Computed values

At the Meep, on r²SCAN level, monoclinic W₃Ta₂Si₁₀ [C2/m] shows a WGP ER (λ = 365 nm) of 53.1 dB.
At the Meep, on r²SCAN level, tetragonal Rh₂SrSi₂ [I4/mmm] shows a WGP ER (λ = 365 nm) of 25.3 dB and a transmission of the wire grid at 365 nm of 66 %.
At the Meep, on r²SCAN level, hexagonal OsScGe [P6̄2m] shows a WGP ER (λ = 365 nm) of 45.6 dB and a transmission of the wire grid at 365 nm of 61 %.
At the Meep, on r²SCAN with the gap of G₀W₀@r²SCAN level, orthorhombic Al₂Ca₅Sb₆ [Pbam] (gap: G0W0, wavelength: 365, period: 100, width: 30, height: 150) shows a WGP ER (λ = 365 nm) of 43.1 dB and a transmission of the wire grid at 365 nm of 57 %.
At the Meep, on r²SCAN level, orthorhombic NiVB [Pnma] shows a WGP ER (λ = 365 nm) of 31.4 dB and a transmission of the wire grid at 365 nm of 66 %.
At the Meep, on r²SCAN with the gap of HSE06 level, lithium niobite (NbLiO₂) shows a WGP ER (λ = 365 nm) of 13.3 dB and a transmission of the wire grid at 365 nm of 77 %.
According to Meep, on r²SCAN, NiAsTe [P213] has a WGP ER (λ = 365 nm) of 32.6 dB and a transmission of the wire grid at 365 nm of 69 %.
According to Meep, on r²SCAN with the gap of HSE06, monoclinic IrRhSb₂S₂ [P2₁] has a WGP ER (λ = 365 nm) of 49.9 dB and a transmission of the wire grid at 365 nm of 59 %.